DFT results

Formula	Space group	Theory	Remark	Formation energy [eV/atom]
ordered HgS0.5Se0.5	R-3m	rev-vdW-DF2	doubtful: it includes the strain energy of another functional's geometry	-0.1
Cd2AsI	R3m	PET-MAD-S 1.6 (machine-learned potential)	-	-0.4
MgGeN2	R3m	r2SCAN	doubtful: it includes the strain energy of another functional's geometry	-0.5
W3Ta	Ama2	PET-OMat-S (machine-learned potential)	-	0.1
InSb3SeTe5	Cm	LDA	-	-0.1
Re2Na2AsP	P4mm	PET-OMat-S (machine-learned potential)	-	-0.1
As2Pb2O7	Fd-3m	SCAN	doubtful: it includes the strain energy of another functional's geometry	-1.2
SnHfS4	Pmmn	PW91	doubtful: it includes the strain energy of another functional's geometry	-0.9
Nb5TiC5	Cm	PBE	-	-0.8
Ga6Cr2Ta3	Pmmn	PBE	-	-0.1
NbTaLiKSe6	R3	SevenNet-0+D3(BJ) (machine-learned potential)	-	-0.8
Al2InAs2P	P3m1	PET-OMat-S (machine-learned potential)	-	-0.4